Simulation summary

According to DFT-r2SCAN, monoclinic LiNaS3U in P21/m, No. 11 has a largest on-site spin moment (sphere-integrated) of 1.85 Bohr magnetons. According to r²SCAN+rVV10, triclinic C14H15NO2S in P-1, No. 2 has an EFG Vzz (N) of -9.94 ×10²¹ V/m², a quadrupole asymmetry parameter for nitrogen of 0.30, a magnitude of the N quadrupole coupling constant of 4.91 MHz, a frequency of the uppermost N NQR line of 4.06 MHz, an EFG Vzz (S) of 3.25 ×10²¹ V/m² and a quadrupole asymmetry parameter for sulfur of 0.38. At the DFT-r2SCAN level, monoclinic Ag2PRbS3Se in Cm, No. 8 shows a mean atomic volume of 24.2 Å3/atom. At the r²SCAN+U level, monoclinic Ca2NiO6Po in P21/c, No. 14 shows a Néel temperature TN of 32 K, a mean-field critical temperature of 52 K, a paramagnetic Curie temperature θp of -75 K, a bandwidth of spin-wave excitations of 20 meV and a maximum spin wave speed c_max of 12 km/s. At the DFT-r2SCAN level, cubic AgAuPdY in F-43m, No. 216 shows a N(EF) with SOC of 0.38 per eV per atom. At the DFT-HSE06 level, monoclinic Br2IOU in C2/m, No. 12 shows a theoretical smallest direct gap of 1.62 eV. According to DFT-r2SCAN, ZrSb2 in Pnnm has a C_abs/V of a small sphere in water (400–700 nm) of 10 μm²/μm³ and a C_abs/V of a small sphere in water (700–1350 nm) of 4.0 μm²/μm³. At the DFT-r2SCAN level, orthorhombic Co2InZr2 in Cmmm, No. 65 shows a net magnetic moment μ of 0.00 μB per atom. According to DFT-r2SCAN, trigonal Ba3O9Sb2Y in P-3m1, No. 164 has an occupation n_5p per Ba atom of 5.9, a centre of gravity of the occupied Ba 5p states with respect to the Fermi energy of -13.83 eV, an occupation n_4d per Y atom of 1.3, a centre of gravity of the occupied Y 4d states with respect to the Fermi energy of -5.45 eV, an occupation n_5s per Sb atom of 0.9 and a centre of gravity of the occupied Sb 5s states with respect to the Fermi energy of -9.27 eV. According to DFT-r2SCAN, monoclinic AgO8PdS2 in C2/m, No. 12 has an effective mass of electrons along the crystallographic b axis of 1.2 m0, an effective mass mn* for electrons 16° away from [10−1] of 2.0 m0 and an effective mass mn* for electrons 24° away from [101] of 11 m0. At the DFT-r2SCAN level, Pt3Bi2S2 in I213 shows an unscreened free-carrier plasma energy ħω_p of 3.03 eV, a lowest plasmon energy of 19.19 eV, an αs (opaque sample) of 47 %, a luminous transmittance of a 10 nm thick film of 26 % and an average imaginary part of the interband relative permittivity (800–2500 nm) of 33. According to DFT-r2SCAN, Ba2Ti6O11N2 in C2/m has an electronic band gap at the r2SCAN level without SOC of 1.94 eV. According to DFT-r2SCAN, orthorhombic CeN3P in Cmcm, No. 63 has a theoretical VBM–CBM gap of 1.32 eV. According to DFT-r2SCAN, SrMgIn2Al in I-4m2 has an interband part of Im ε(ω) at a photon energy of 3 eV of 18 and an interband part of Im ε(ω) at a photon energy of 5 eV of 3.7. According to DFT-r2SCAN, monoclinic Pd2Se3 in C2/m, No. 12 has an occupation n_4d per Pd atom of 8.9, a centre of gravity of the occupied Pd 4d states with respect to the Fermi energy of -3.32 eV, an occupation n_4p per Se atom of 4.3 and a centre of gravity of the occupied Se 4p states with respect to the Fermi energy of -3.57 eV. At the r²SCAN shifted to the HSE06 gap level, Li2GeWO6 in R3 shows a direct-transition absorption onset at α = 1 × 10⁴ cm⁻¹ of 4.36 eV, a theoretical absorption threshold measured from the band-gap energy of 0.03 eV, a direct-transition absorption onset at α = 10 × 10⁴ cm⁻¹ of 4.98 eV, an α_dir(589 nm) of 0.00 per μm and a photovoltaic efficiency limit of a 0.5 μm film from direct optical transitions of 0.0 %. According to r²SCAN+U, monoclinic FeO6RuSr2 in C2/m, No. 12 has a ρ of 5.89 g/cc. At the r²SCAN+U level, rhombohedral Mn2O12P3Sn in R-3c, No. 167 shows an EFG Vzz (Mn) of 3.98 ×10²¹ V/m², a quadrupole asymmetry parameter for manganese of 0.96, a magnitude of the Mn quadrupole coupling constant of 31.7 MHz, a frequency of the uppermost Mn NQR line of 8.45 MHz, an EFG Vzz (Sn) of -7.83 ×10²¹ V/m² and a quadrupole asymmetry parameter for tin of 0.88. According to DFT-r2SCAN, orthorhombic Li5N4Re in Pmmn, No. 59 has a K/G of 1.54, a P-wave velocity VP of 5.77 km/s, a transverse sound velocity of 3.40 km/s, a Debye velocity of 3.77 km/s, a Debye temp. of 509 K and a minimum lattice thermal conductivity κ_min of 1.4 W m-1 K-1. At the DFT-r2SCAN level, Sc8RhAg2 in C2/m shows a first-neighbor distance r(Sc–Rh) of 2.66 Å and a first-neighbor distance r(Sc–Ag) of 2.70 Å. At the DFT-r2SCAN level, tetragonal AsLaTi in P4/nmm, No. 129 shows an occupation n_5d per La atom of 2.3, a centre of gravity of the occupied La 5d states with respect to the Fermi energy of -1.93 eV, an occupation n_4f per La atom of 0.2, a centre of gravity of the occupied La 4f states with respect to the Fermi energy of -1.57 eV, an occupation n_3d per Ti atom of 2.9 and a centre of gravity of the occupied Ti 3d states with respect to the Fermi energy of -1.20 eV. According to DFT-r2SCAN, orthorhombic CuY2 in Pnma, No. 62 has a lightness (L*) of 77, an a* value of -2, a b* value of 9 and a C* (CIELAB color) of 9. At the r²SCAN+U level, tetragonal CaCuO2 in P4/mmm, No. 123 shows a formation enthalpy of -2.05 eV per atom. At the DFT-r2SCAN level, LiEu4(CN2)3I3 in P63/mmc shows an EFG Vzz (N) of 1.50 ×10²¹ V/m², a quadrupole asymmetry parameter for nitrogen of 0.28, a magnitude of the N quadrupole coupling constant of 0.741 MHz, a frequency of the uppermost N NQR line of 0.607 MHz, an EFG Vzz (I) of -1.15 ×10²¹ V/m² and a quadrupole asymmetry parameter for iodine of 0.21. At the DFT-r2SCAN level, tetragonal Mg12Sc3Y in P4/mmm, No. 123 shows a net magnetic moment μ of 0.00 μB per atom. At the DFT-r2SCAN level, LaPtSi in P213 shows a plasma frequency of 1.64 eV, an rms electron group velocity at EF of 2.24 ×10⁵ m/s and a figure of merit ρ0λ of 45.0 ×10⁻¹⁶ Ω m². According to r²SCAN+rVV10, monoclinic Cl8PuSr2 in C2/m, No. 12 has a theoretical VBM–CBM gap of 1.03 eV. At the DFT-r2SCAN level, orthorhombic Ge3N2Sr7 in Cmmm, No. 65 shows a partial DOS of Sr 4d states at EF per eV and Sr atom of 0.11, a partial DOS of Ge 4s states at EF per eV and Ge atom of 0.033, a partial DOS of Ge 4p states at EF per eV and Ge atom of 0.47 and a partial DOS of N 2p states at EF per eV and N atom of 0.062. According to DFT-r2SCAN, Sr2CaAl9 in R-3m has an interband part of Im ε(ω) at a photon energy of 0.5 eV of 97, an interband part of Im ε(ω) at a photon energy of 0.75 eV of 77, an interband part of Im ε(ω) at a photon energy of 1 eV of 56, an interband part of Im ε(ω) at a photon energy of 1.25 eV of 41, an interband part of Im ε(ω) at a photon energy of 1.5 eV of 35 and an interband part of Im ε(ω) at a photon energy of 2 eV of 25. At the r²SCAN shifted to the HSE06 gap level, monoclinic BrLuO3Ti in C2/m, No. 12 shows a refractive index at 589 nm at 42° to the c axis of 2.13, a refractive index along the b axis at 589 nm of 2.13 and a real part of the refractive index at 589 nm with the electric field 25° off the a axis of 2.21. At the r²SCAN+rVV10 level, hexagonal BaBiPt in P-6m2, No. 187 shows a mean Bader atomic volume of barium of 27.7 Å3, a mean Bader atomic volume of platinum of 31.7 Å3 and a mean Bader atomic volume of bismuth of 32.9 Å3. At the DFT-r2SCAN level, tetragonal As4Au3La2Pd in P-4m2, No. 115 shows a first-neighbor distance r(Au–As) of 2.49 Å, a first-neighbor distance r(Pd–As) of 2.63 Å and a first-neighbor distance r(La–Pd) of 3.38 Å.